Calculated properties

Task: estimate the PBEsol on r2SCAN+rVV10 geometries result for a shorted capacitor of polar (Pca21) HfO2 (001) between Mo(110) electrodes (8 cation planes thick, bcc Mo strained to fit the film, abrupt single-domain model, polarization counted from cubic fluorite, with 1/2 N added for each outermost cation at its top interface, at the bottom electrode) (remark: the same calculation in r2SCAN+rVV10 missed its lab check; includes any change in the interface's bonding).
Answer: change in electron barrier height on polarisation reversal (pointing away from the electrode minus towards it) -0.46 eV

Q: What does r2SCAN+rVV10 on rescaled rev-vdW-DF2 geometries give for migration of the C atom deeper into Mo at its (100) surface (C coverage 1.3 atoms/nm², from the most stable surface site to the most stable subsurface site up to 2.15 Å deep) (remark: the same calculation in rev-vdW-DF2 missed its lab check)?
A: The overall energy barrier without zero-point correction is 4.11 eV.

Q: What does r2SCAN+rVV10 give for the band of the O-H stretch of OH bonded to Si (one mode per cell) at the reacting site before the step O-H* + O-Hf(OH)3* → (O)2Hf(OH)2* + H2O (earlier: HfCl4 binds at O-H and loses Cl as HCl, then H2O replaces the grafted group's Cl with OH, releasing HCl (three times)) on amorphous SiO2 with 4.1 OH per nm² (1.5 nm² cell) (remark: one small patch, and a learned potential made the glass)?
A: The mean bond length ⟨r⟩ of the stretching bonds is 0.961 Å and the Cartesian spring constant between the bonded atoms along the internuclear axis is 50.4 eV/Å².

Q: What does HSE06 on r2SCAN geometries give for interstitial Pb in a-SiN:H with 20 at.% H (E<sub>F</sub> = E<sub>CBM</sub> − E<sub>g</sub>/2) (remark: not checked against measurements; the glass is a bond-switching model; no lower charge was tried; the guest binds to a flaw of the glass in some cells)?
A: The preferred charge state is 0.00 e.

Q: What does DFT (LDA) give for AbC AcB-stacked HfSSe on HfSe<sub>2</sub>, with HfSSe ordered S-Hf-Se from the bottom (stacking written from the bottom layer up, anion sites capitalized, lattice mismatch fully accommodated by strain) (remark: not checked against measurements; rough, as the gap is nearly or fully closed)?
A: The spacing of the atomic planes bounding the van der Waals gap is 2.937 Å, the Δφ (electrostatic potential in vacuum, above minus below) is 25.1 mV, the interlayer C-mode frequency (rigid-layer approximation) is 11.7 cm^-1 and the LB mode frequency (rigid-layer approximation) is 28.7 cm^-1.

Q: What does r2SCAN on HSE06 geometries give for a complex of Al-site Ca and O-site F (CaAl–FO) in alpha-alumina (#167) (charge +1, spin 1/2, about C1 symmetry, nucleus: Ca with 5 O at 2.07 to 2.30 Å and 1 F at 2.10 Å, part of the defect, 4.06 Å from the atom with the most spin) (remark: the isotropic part lacks core polarization)?
A: The a<sub>iso</sub> for calcium-43 is -10.2 MHz and the anisotropic ⁴³Ca hyperfine constant b (A∥ = a + 2b) is -3.87 MHz.

Q: What does DFT (PBEsol) give for non-polar orthorhombic (Pbcn) ZrO2 with S on 6.25% of the anion sites (no external stress, supercell composition Zr<sub>32</sub>O<sub>60</sub>S<sub>4</sub>) (remark: not checked against measurements)?
A: The calculated E<sub>g</sub> (counting any defect levels) is 2.89 eV.

Task: estimate the PBEsol + harmonic transition-state theory on rescaled r2SCAN geometries and vibrations result for H hopping between interstitial positions in CoSi (cobalt monosilicide) (#198) (tunneling neglected, 1 bar H<sub>2</sub>, assuming a dilute solution and no compound formation) (remark: not checked against measurements; one hop wasn't confirmed by a DFT saddle, so a barrier may be higher).
Answer: common logarithm of the permeability coefficient in atoms per metre per second at 100 °C -3.0, common logarithm of the permeability coefficient in atoms per metre per second at 400 °C 7.0 and common logarithm of the permeability coefficient in atoms per metre per second at 800 °C 11.6

Task: estimate the PBEsol on r2SCAN geometries result for Pd hopping between interstitial positions in ZrN (zirconium nitride) (#225) (remark: not checked against measurements).
Answer: 3D migration barrier 0.67 eV, transition-state solution energy of Pd, highest saddle, vs. elemental bulk Pd 9.04 eV, energy of the true interstitial relative to the lowest-energy configuration, in which it occupies a host site 0.56 eV and interstitial migration energy E<sub>m</sub> along a path that never takes a substitutional site 0.14 eV

Q: What does PBEsol ΔSCF on r2SCAN+rVV10 geometries give for an F atom (bonded to Ta; F-Ta 1.90 Å; one of 4 alike) of intact adsorbed TaF5 on Si(100)-(2×1) with every dimer capped by one OH and one H, the OH groups aligned on one side of the row (coverage 0.85 × 10¹⁴ cm⁻²) (remark: not checked against measurements; the surface is metastable, as it has a lower form)?
A: The core-level F 1s binding-energy shift relative to F bonded to Ta in gaseous TaF<sub>5</sub>, a mean over 5 such atoms is -3.30 eV.

Q: What does HSE06 (relaxed in HSE06) give for interstitial O in amorphous In-Ga-Zn oxide (In:Ga:Zn = 2:3:1) (at a site where it rests at charge 0 as a peroxide ion, with O bonded to Ga at 1.97 Å, In at 2.33 Å, In at 2.57 Å, and O bonded to In at 2.28 Å, In at 2.43 Å) (remark: a learned potential made the glass; not checked against measurements, and a related check on crystals missed; the RPA puts such levels lower in energy; one site in one model)?
A: The (0/2−) defect level below the bottom of the conduction band is 1.23 eV.

Q: What does hybrid DFT (HSE06) give for a complex of O-site F and an O monovacancy (FO–VO) in zircon (ZrSiO<sub>4</sub>) (charge -2, spin 1/2, about Cs symmetry, nucleus: Zr with 6 O at 2.11 to 2.33 Å and 1 F at 2.26 Å, 3.38 Å from the atom with the most spin) (remark: hardly checked against measurements for such a metal; much of the isotropic part may be the PAW potential's error; the isotropic part is numerically unsure by about 3 MHz; the orbital term is left out, and may be large; the isotropic part lacks core polarization)?
A: The isotropic component of the ⁹¹Zr hyperfine tensor is 11.3 MHz.